First-principles data

r²SCAN predicts that a neutral missing Cu atom (v_Cu) in trigonal Pd7Cu2 (P-31m) (27-atom host supercell) has a mean outward shift of the defect site's first shell of neighbours of -0.011 Å and a largest shift of a host atom of 0.024 Å.